DFT results

InGaP$_{2}$(100) [zincblende (110)] on ZnSiAs$_{2}$(110)
functional: r2SCAN+rVV10
work of separation: 1.87 J/m²
shortest distance across: 2.27 Å
interface dipole: 0.106 eV